{"compound": "rhombohedral Sn2Se3 (tin sesquiselenide)", "space_group": "R-3m, no. 166", "method": "rev-vdW-DF2", "magnetic moment [μ_B/atom]": 0.00}
{"compound": "K2Mn2O3", "space_group": "P21/c", "method": "r2SCAN+U", "atomic volume [Å3/atom]": 15.9}
{"compound": "tetragonal TaNb4Mn4P4(100)", "space_group": "I4/m, no. 87", "method": "r2SCAN meta-GGA", "surface energy [J/m^2]": 2.13}
{"compound": "monoclinic RbSr2AsI2", "space_group": "C2/m, no. 12", "method": "r2SCAN meta-GGA", "atomic volume [Å3/atom]": 47.2}
{"compound": "trigonal CoI2O9", "space_group": "P-3c1, no. 165", "method": "r2SCAN+U", "magnetic moment [μ_B/atom]": 0.00}
{"compound": "NaBeNi4Al6O18", "space_group": "P21/m", "method": "r2SCAN meta-GGA", "largest atom-resolved magnetic moment [μB]": 1.95, "magnetization [T]": 0.00, "energy change from FM to the most stable non-FM ordering [meV per magnetic atom]": -39}
{"compound": "NiAs-type manganese monoxide", "method": "r2SCAN+U", "magnetic moment [μ_B/atom]": 0.00}
{"compound": "tetragonal Cs2FeH8", "space_group": "I-42m, no. 121", "method": "r2SCAN meta-GGA", "average H2 desorption energy for complete release [eV per molecule]": 0.43, "maximum mass loss as H2 [%]": 2.45}